According to optB88-vdW//r2SCAN+rVV10, the reaction Ru(EtCp)2 → C14H17Ru* + H* (by C-H scission; Ru(EtCp)2 = bis(ethylcyclopentadienyl)ruthenium) at a full inhibitor layer of (3-aminopropyl)triethoxysilane (bound by APTES → SiC9H22NO3* + ½ H2; 1.3 per nm²), less one molecule per cell, on bare Ru(0001) (1.57 nm² cell) (remark: not checked against measurements; a higher saddle may lie on the way) has an ETS relative to the separated reactants of -1.10 eV, an activation barrier relative to the adsorbed state of 0.33 eV and a TS energy on the inhibited surface relative to that on the uninhibited surface, each at its best site of 0.58 eV.

At the rev-vdW-DF2//r2SCAN+rVV10 level, the reaction Mo(NtBu)2(NMe2)* + H2 → MoH(NtBu)(NHtBu)(NMe2)* on wurtzite CoO(0001) with 5.7 bridging OH per nm² (a model of cobalt's native oxide), carrying the product of O-H* + Mo(NtBu)2(NMe2)2 → O-Mo(NtBu)2(NMe2)* + HNMe2 (1.40 nm² of surface per supercell) (remark: not checked against measurements; the reference surface relaxed to a lower form; this method nearly closes the oxide's gap) shows an activation barrier relative to the adsorbed state of 1.09 eV, an ETS relative to the separated reactants of 1.03 eV and an adsorbed-product state energy with respect to the isolated reactants of -0.15 eV.

According to transition-state theory on optB88-vdW//r2SCAN+rVV10, the reaction MoO2(acac)* + H2 → MoHO(OH)(acac)* on hydroxylated monoclinic ZrO2(-111), with 4.5 bridging OH per nm², carrying the product of O-H* + MoO2(acac)2 → O-MoO2(acac)* + Hacac (in-plane cell area 1.33 nm², pressure of the gas 10 Pa) (remark: not checked against measurements; the product can fall back, so it assumes a further step that takes 1 s; with estimated vibrations) has a log10 of the site-normalised net rate (s⁻¹) at 150 °C, parallel reactions not considered of -18.5, a log10 of the site-normalised net rate (s⁻¹) at 250 °C, parallel reactions not considered of -17.1, a log10 of the site-normalised net rate (s⁻¹) at 350 °C, parallel reactions not considered of -16.2 and a log10 of the site-normalised net rate (s⁻¹) at 450 °C, parallel reactions not considered of -15.6.

At the r2SCAN+rVV10 level, the reaction O-H* + HfCp(NMe2)3 → O-Hf(C5H5)(NMe2)2* + HNMe2 (HfCp(NMe2)3 = (cyclopentadienyl)tris(dimethylamido)hafnium) on hydroxylated monoclinic HfO2(-111) surface with 2.3 terminal and 2.3 bridging OH groups per nm² (1.31 nm² of surface per supercell) shows a Hf–O bond length of the newly formed bond in the product of 2.04 Å.

According to r2SCAN+rVV10, the reaction O-H* + Cu(dmap)2 → O-Cu(dmap)* + Hdmap (Cu(dmap)2 = bis(1-dimethylamino-2-propoxo)copper) on methylated amorphous SiO2 (a model of SiOCH), with 2.8 Si-CH3 and 1.4 OH per nm² (1.45 nm² cell) (remark: one patch of a glass that a learned potential made; the slab may have a lower form) has a Bader partial charge on the reacting H atom in the transition-state structure of 0.63 e, a Bader partial charge on the reacting Cu atom in the transition-state structure of 1.10 e and a Bader partial charge on the reacting N atom in the transition-state structure of -1.03 e.

At the transition-state theory on optB88-vdW//r2SCAN+rVV10 level, MoOCl4 adsorbed on Si(100) (2×1) reconstructed surface with every dimer atom capped by one Cl (1.18 nm² of surface per supercell) (remark: not checked against measurements) shows a lg(k_des/s⁻¹), molecular desorption, T = 150 °C of 11.0, a lg(k_des/s⁻¹), molecular desorption, T = 250 °C of 12.1 and a lg(k_des/s⁻¹), molecular desorption, T = 350 °C of 12.8.

According to transition-state theory on r2SCAN+rVV10, the reaction CH3O3S* + H2 → MeSO3H + H* at a full inhibitor layer of methanesulfonic acid (bound by MeSO3H → CH3SO3* + ½ H2; 5.9 per nm²) on bare Mo(110) (1.54 nm² cell, gas at 10 Pa) (remark: this method missed its lab check on layers' densities and losses; a higher saddle may lie on the way; an unconfirmed saddle; with estimated vibrations) has an Arrhenius activation energy of the reaction from the adsorbed state at 250 °C of 1.08 eV, a log10(ν / s⁻¹) of the reaction out of the adsorbed state at 250 °C of 14.4, a log10[k(250 °C)/s⁻¹] for the adsorbed precursor state reacting of 4.0, a base-10 logarithm of the reverse rate coefficient in s⁻¹ at 250 °C of 8.2 and a log10 of the fraction of impinging molecules that react at 250 °C of -11.6.

According to r2SCAN+rVV10, the reaction [C4H10O3P]* + Ru(tmm)(CO)3 → [C4H10O3P]Ru(tmm)(CO)2* + CO (Ru(tmm)(CO)3 = tricarbonyl(trimethylenemethane)ruthenium) at a full inhibitor layer of butylphosphonic acid (bound by BuPO3H2 → PC4H10O3* + ½ H2; 5.4 per nm²), less one molecule per cell, on bare Co(0001) (1.47 nm² cell) (remark: an unconfirmed saddle) has a Bader partial charge on the reacting O atom in the transition-state structure of -1.47 e, a Bader partial charge on the reacting Ru atom in the transition-state structure of 0.92 e and a Bader partial charge on the reacting C atom in the transition-state structure of 0.48 e.

At the r2SCAN+rVV10 level, the reaction Ge-H* + SiHCl3 → Ge-Cl* + SiH2Cl2 on Ge(100) (2×1) reconstructed surface with every dimer atom capped by one H (1.28 nm² of surface per supercell) shows a dTS(Ge–Cl) of the bond formed in the reaction of 2.70 Å, a dTS(Si–H) of the bond formed in the reaction of 1.53 Å, a dTS(Ge–H) of the bond cleaved in the reaction of 1.89 Å, a dTS(Si–Cl) of the bond cleaved in the reaction of 2.46 Å, a lower limit of the transition-state imaginary frequency of 136 cm⁻¹ and a ΔZPE‡ relative to the separated reactants of 0.00 eV.

According to transition-state theory on optB88-vdW//r2SCAN+rVV10, MoCl5 adsorbed on a full inhibitor layer of butanal (bound by butanal → C4H7O* + ½ H2; 4.0 per nm²), less one molecule per cell, on bare tungsten(110) (in-plane cell area 1.48 nm², pressure of the gas 10 Pa) (remark: not checked against measurements; the inhibitors move aside, over an unknown barrier; with estimated vibrations) has a base-10 logarithm of the equilibrium fractional coverage of the intact adsorbate at 400 °C, without reactions of 0.0.

At the transition-state theory on r2SCAN+rVV10 level, the reaction Mo(cht)(CO)3 → Mo(cht)(CO)2* + CO* (Mo(cht)(CO)3 = tricarbonyl(cycloheptatriene)molybdenum) at a full inhibitor layer of acetylacetone (enol) (bound by Hacac → C5H7O2* + ½ H2; 3.4 per nm²) on clean TiN (100) facet (in-plane cell area 1.78 nm², pressure of the gas 10 Pa) (remark: not checked against measurements; from a constrained structure, not a true saddle; its electronic state is in doubt; with estimated vibrations) shows an Arrhenius activation energy of the reaction from the adsorbed state at 250 °C of 4.14 eV, a log10(ν / s⁻¹) of the reaction out of the adsorbed state at 250 °C of 10.8 and a log10[k(250 °C)/s⁻¹] for the adsorbed precursor state reacting of -29.1.

At the transition-state theory on rev-vdW-DF2//r2SCAN+rVV10 level, the reaction [C6H6N]* + Ir(MeCp)(chd) → MeCp* + [C6H6N]Ir(chd) (Ir(MeCp)(chd) = (1,3-cyclohexadiene)(methylcyclopentadienyl)iridium) at a full inhibitor layer of aniline (bound by aniline → C6H6N* + ½ H2; 5.4 per nm²) on bare copper(111) (in-plane cell area 1.48 nm², pressure of the gas 10 Pa) (remark: not checked against measurements; a surface atom is drawn up, over an unknown barrier; an inhibitor lifts off the surface, over an unknown barrier; from a constrained structure, not a true saddle; the final products' energy is unknown; with estimated vibrations) shows a log10 of the site-normalised net rate (s⁻¹) at 150 °C, parallel reactions not considered of -34.5, a log10 of the site-normalised net rate (s⁻¹) at 250 °C, parallel reactions not considered of -28.0 and a log10 of the site-normalised net rate (s⁻¹) at 350 °C, parallel reactions not considered of -23.6.

According to transition-state theory on r2SCAN+rVV10 (no better than guessing on published processes), the initial uptake of Mo(CO)6 with no inhibitor on Si(100)-(2×1), with one NH2 and one H on each dimer, and every NH2 on the same side of the row versus amorphous SiO2 with 4.1 OH per nm² (precursor pressure of 10 Pa) (remark: this method missed its lab check on sticking probabilities; first steps on ideal surfaces, not a film's selectivity; one patch of a glass that a learned potential made; the slab has a lower form; this approach missed its lab check on selectivity) has a decadic logarithm of the uptake rate on nitrided Si divided by that on SiO2 at 150 °C of -5.5, a decadic logarithm of the uptake rate on nitrided Si divided by that on SiO2 at 250 °C of -4.4 and a decadic logarithm of the uptake rate on nitrided Si divided by that on SiO2 at 350 °C of -3.7.

According to r2SCAN+rVV10, H2 adsorbed on amorphous Ta2O5 at an OH density of 4.7 per nm² with adsorbed Ru(chd)(CO)2*, formed by loss of CO from Ru(chd)(CO)3 (1.27 nm² of surface per supercell) (remark: one patch of a glass that a learned potential made; the precursor's own reaction is doubtful; the slab has a lower form) has a shortest distance from the molecule's H to the surface's Ta of 3.42 Å and a Bader charge of the adsorbate of 0.00 e.

According to rev-vdW-DF2//r2SCAN+rVV10, the reaction Ta(NMe2)5 → Ta(NMe2)4* + NMe2* (Ta(NMe2)5 = pentakis(dimethylamido)tantalum) on pristine cubic TaN(100), distorted (1.54 nm² of surface per supercell) (remark: not checked against measurements; a structure isn't fully relaxed; its electronic state is in doubt; the ideal slab's distortion is peculiar to this cell) has an adsorbed-product state energy with respect to the isolated reactants of -4.28 eV.

According to optB88-vdW//r2SCAN+rVV10, the reaction HfCl4 → HfCl3* + Cl* at a full inhibitor layer of butanethiol (bound by BuSH + OH* → C4H9S* + H2O; 5.8 per nm²) on hydroxylated hexagonal La2O3(0001), with 10.0 OH per nm² (1.20 nm² cell) (remark: not checked against measurements; includes a rearrangement of the surface; other bonds change too; the inhibitors move aside, over an unknown barrier; the slab has a lower form; the surface has many forms, and lower ones may exist) has an adsorbed-product state energy with respect to the isolated reactants of 1.14 eV.

At the transition-state theory on r2SCAN+rVV10 level, tetrakis(ethylmethylamido)hafnium adsorbed on disordered RuO2 layer on Ru(0001), with 3.8 OH per nm² (a model of ruthenium's native oxide) (1.57 nm² cell) (remark: not checked against measurements; a lower, reacted state exists; includes a change of the surface's moments; includes a rearrangement of the surface; one patch of a glass that a learned potential made) shows an activation energy for molecular desorption from the Arrhenius equation at 250 °C of 2.96 eV, a log10(A_des / s⁻¹) for molecular desorption at 250 °C of 22.2, a lg(k_des/s⁻¹), molecular desorption, T = 150 °C of -13.0, a lg(k_des/s⁻¹), molecular desorption, T = 250 °C of -6.3, a lg(k_des/s⁻¹), molecular desorption, T = 350 °C of -1.7 and a lg(k_des/s⁻¹), molecular desorption, T = 450 °C of 1.6.

According to r2SCAN+rVV10, the reaction Si-H* + Hf(NEtMe)4 → Si-NEtMe* + HfH(NEtMe)3 (Hf(NEtMe)4 = tetrakis(ethylmethylamido)hafnium) on SiC (4H polytype, (0001) surface, one H bound to each top Si) (1.56 nm² of surface per supercell) (remark: on the hexagonally stacked one of this polytype's two terraces) has a Si–N bond length of the newly formed bond in the product of 1.74 Å.

At the HSE06-D3(BJ)//r2SCAN+rVV10 level, the reaction Ru(dmpd)* + H2 → RuH(dmpd)* + H* (with that H on an atom that held the fragment) on amorphous WO3 with 4.1 OH per nm² (a model of tungsten's native oxide), carrying the product of O-H* + Ru(dmpd)2 → O-Ru(dmpd)* + Hdmpd (1.46 nm² of surface per supercell) (remark: not checked against measurements; an unconfirmed saddle; its electronic state is in doubt; one patch of a glass that a learned potential made; the path was followed in a higher electronic state; the precursor's own reaction is doubtful) shows an activation barrier relative to the adsorbed state of 1.68 eV and an ETS relative to the separated reactants of 1.10 eV.

At the RPBE//r2SCAN+rVV10 level, the reaction Ru(EtCp)(NC4H4) → Ru(NC4H4)* + EtCp* (Ru(EtCp)(NC4H4) = (ethylcyclopentadienyl)(pyrrolyl)ruthenium) on bare platinum(111) (1.07 nm² of surface per supercell) (remark: r2SCAN+rVV10 missed its lab check on barriers; a lower, reacted state exists; crowded by its periodic images; its electronic state is in doubt) shows an activation barrier relative to the adsorbed state of 1.59 eV.

At the r2SCAN+rVV10 level, the reaction Mo(MeCp)(CO)(NO)* + H2 → MoH(CO)(NO)* + MeCpH on AlN(0001), with NH2 on three in four of the top Al atoms and NH3 on the rest, carrying the product of Mo(MeCp)(CO)2(NO) → Mo(MeCp)(CO)(NO)* + CO (1.00 nm² of surface per supercell) (remark: not checked against measurements; the adsorbed and transition states count from slightly different forms of the surface; the polar slab has an unscreened field; the reference surface relaxed to a lower form) shows an activation barrier relative to the adsorbed state of 1.37 eV.